DFT results

Compound & Symmetry & Functional & Remark & Result & experiment \\
\hline
SrIn₂Se₄ & Fddd, no. 70 & r2SCAN+rVV10 & - & energy offset between the first and second valence bands 0.00 eV & - \\
C₁₁H₁₁Br₂NO₅ & P-1, no. 2 & r2SCAN+rVV10 & - & first-neighbor distance r(H–O) 0.98 Å; first-neighbor distance r(C–H) 1.08 Å; first-neighbor distance r(C–O) 1.21 Å; first-neighbor distance r(C–N) 1.28 Å; NN C–C separation 1.33 Å; first-neighbor distance r(O–N) 1.36 Å & - \\
CsAg₂AuS₂ & C2/m, no. 12 & r2SCAN+rVV10 & - & formation energy -0.5 eV atom⁻¹ & - \\
Pd₅Se & C2/m, no. 12 & DFT-r2SCAN & - & ε′(633 nm) -8.0; imaginary part of the dielectric function at 633 nm 21 & - \\
ordered MgHf₀.₅Zr₀.₅ & P4mm, no. 99 & DFT-r2SCAN & - & NN Hf–Hf separation 3.07 Å; NN Mg–Mg separation 3.07 Å; NN Zr–Zr separation 3.07 Å & - \\
Ca₂IrSb₂ & C2/m, no. 12 & r2SCAN+rVV10 & - & small-sphere absorption in water over the 400–700 nm range 17 μm²/μm³; small-sphere absorption in water over the 700–1350 nm range 9.2 μm²/μm³ & - \\
LaAuSb & P3m1 & r2SCAN+rVV10 & - & electric field gradient (EFG) Vzz at lanthanum nuclei 4.59 ×10²¹ V/m²; electric field gradient asymmetry η at the lanthanum nucleus 0.00; abs(CQ) for La 22.8 MHz; frequency of the uppermost La NQR line 4.89 MHz; electric field gradient (EFG) Vzz at antimony nuclei -11.1 ×10²¹ V/m²; electric field gradient asymmetry η at the antimony nucleus 0.00 & - \\
V₂Ru₃In & P4/mmm, no. 123 & DFT-r2SCAN & - & K0 210 GPa & - \\
Y₂Mo₃O₁₂ & C2/c, no. 15 & DFT-r2SCAN & - & me* (2° from a*) 1.9 m_0; b-axis electron effective mass 3.9 m_0; me* (2° from [001]) 7.6 m_0 & - \\
Au₂Se & Pn-3m, no. 224 & r2SCAN + spin-orbit coupling & - & ΔSO 0.36 eV; magnitude of the valence-band spin splitting 0.00 meV; valence-band spin-splitting constant 0.00 eV Å; energy separation of the spin-split conduction bands 0.00 meV; spin-splitting coefficient α for conduction electrons 0.00 eV Å & - \\
AgZnAsS₃ & Cc, no. 9 & DFT-r2SCAN & - & electric field gradient (EFG) Vzz at arsenic nuclei -16.4 ×10²¹ V/m²; electric field gradient asymmetry η at the arsenic nucleus 0.43; abs(CQ) for As 123 MHz; frequency of the uppermost As NQR line 63.4 MHz & - \\
CsK₂In₃Br₆ & C2/m, no. 12 & r2SCAN+rVV10 & - & electron effective mass m* 0.62 m_0 & - \\
MnGe₂Te₂F₂ & P-4m2, no. 115 & DFT-r2SCAN & - & average partial charge on manganese by Bader partitioning 0.92 e; average partial charge on germanium by Bader partitioning 1.11 e; average partial charge on tellurium by Bader partitioning -0.79 e; average partial charge on fluorine by Bader partitioning -0.78 e & - \\
Li₃N & P6/mmm, no. 191 & DFT-HSE06 & - & calculated E_gap 2.0 eV & band gap 2.2 eV (300 K) \\
YAs₃O₉ & Cc, no. 9 & DFT-r2SCAN & - & energy offset between the first and second valence bands 0.00 eV & - \\
Rb₃CeAc₂Te₆ & C2/m, no. 12 & r2SCAN+rVV10 & - & Ce-site μ_spin magnitude (incl. SOC) 1.04 μ_B; total spin magnetic moment with spin-orbit coupling 0.99 μB per formula unit & - \\
NpP₂BrO₈ & P-1, no. 2 & DFT-r2SCAN & - & electric field gradient (EFG) Vzz at phosphorus nuclei -2.92 ×10²¹ V/m²; electric field gradient asymmetry η at the phosphorus nucleus 0.22; electric field gradient (EFG) Vzz at bromine nuclei 147 ×10²¹ V/m²; electric field gradient asymmetry η at the bromine nucleus 0.03; abs(CQ) for Br 1094 MHz; frequency of the uppermost Br NQR line 547 MHz & - \\
ErCo₃Ga₂ & P6/mmm, no. 191 & DFT-r2SCAN & metallic, and in good metals electrons carry most of the heat & Pugh ratio (K/G) 2.19; longitudinal speed of sound 4.89 km s⁻¹; shear wave velocity 2.60 km s⁻¹; average acoustic velocity 2.91 km s⁻¹; θ_Debye 355 K; minimum lattice thermal conductivity κ_min 0.94 W/m-K & - \\
Y₃SnB & Pm-3m, no. 221 & DFT-r2SCAN & - & average Bader volume of Y 17.8 Å³; average Bader volume of Sn 49.8 Å³; average Bader volume of B 23.2 Å³ & - \\
CoNi & C2, no. 5 & DFT-r2SCAN & - & shear modulus G 90.5 GPa; elastic modulus 239 GPa; Poisson's ratio ν 0.32; density 9.22 g/cm^3; K 223 GPa; Ranganathan–Ostoja-Starzewski anisotropy index 0.29 & CoNi (fcc, Fm-3m): shear modulus 69.6 GPa, Young's modulus 183.4 GPa (tensile test) \\
SrPd₂InSn & P4/nmm, no. 129 & DFT-r2SCAN & - & resistivity–mean free path product along the worst axis 19.8 ×10⁻¹⁶ Ω m² & - \\
Sc5Bi2Sb2 & Cmce & DFT-r2SCAN & - & magnetisation μ0M 0.15 T; spin polarisation at the Fermi level 22 % & - \\
Ni6Zn5Al & P2/m & DFT-r2SCAN & - & elastic tensor component C11 310 GPa; elastic tensor component C12 129 GPa; elastic tensor component C13 73.5 GPa; elastic tensor component C22 268 GPa; elastic tensor component C23 118 GPa; elastic tensor component C33 321 GPa & - \\
TlSn₂VBr₈ & P-1, no. 2 & r2SCAN+U+rVV10 & - & V 3d PDOS per atom integrated over occupied states 3.5; centre of gravity of the occupied V 3d states with respect to the top of the valence band -1.88 eV; Br 4p PDOS per atom integrated over occupied states 5.4; centre of gravity of the occupied Br 4p states with respect to the top of the valence band -2.18 eV & - \\
WNi₆Ir & Fmmm, no. 69 & DFT-r2SCAN & - & reflectivity for light of wavelength 450 nm 64 %; reflectivity for light of wavelength 550 nm 66 %; reflectivity for light of wavelength 633 nm 66 %; reflectivity for light of wavelength 650 nm 66 % & - \\
Mg₂Zr₃Pd₃ & P6₃/mcm, no. 193 & DFT-r2SCAN & - & Zr 4d projected DOS at the Fermi level (states/eV per Zr atom) 1.77; Pd 4d projected DOS at the Fermi level (states/eV per Pd atom) 0.26 & - \\
Cs₃Rb₂NpF₉ & P-3m1, no. 164 & r2SCAN+U & - & local magnetic moment on Np 2.57 μ_B & - \\
MnRh₄Al₅ & P4/mmm, no. 123 & DFT-r2SCAN & - & Mn 3d projected DOS at the Fermi level (states/eV per Mn atom) 0.52; Rh 4d projected DOS at the Fermi level (states/eV per Rh atom) 0.25; Al 3p projected DOS at the Fermi level (states/eV per Al atom) 0.12 & - \\
La2RuPt3Si4 & P-4m2 & DFT-r2SCAN & - & formation energy -1.2 eV atom⁻¹ & - \\
Sc5NiPd2 & Pbam & DFT-r2SCAN & - & electric field gradient (EFG) Vzz at nickel nuclei 7.53 ×10²¹ V/m²; electric field gradient asymmetry η at the nickel nucleus 0.35; abs(CQ) for Ni 29.5 MHz; frequency of the uppermost Ni NQR line 15.0 MHz; electric field gradient (EFG) Vzz at palladium nuclei 7.64 ×10²¹ V/m²; electric field gradient asymmetry η at the palladium nucleus 0.55 & - \\
Zn5Al & C2/m & DFT-r2SCAN & - & absorptive part of the interband relative permittivity at 0.5 eV 184; absorptive part of the interband relative permittivity at 0.75 eV 75; absorptive part of the interband relative permittivity at 1 eV 29; absorptive part of the interband relative permittivity at 1.25 eV 15; absorptive part of the interband relative permittivity at 1.5 eV 8.6; absorptive part of the interband relative permittivity at 2 eV 5.2 & - \\
Na₃Nd(BO₃)₂ & P2₁/c, no. 14 & DFT-r2SCAN & - & elastic tensor component C46 -6.3 GPa & - \\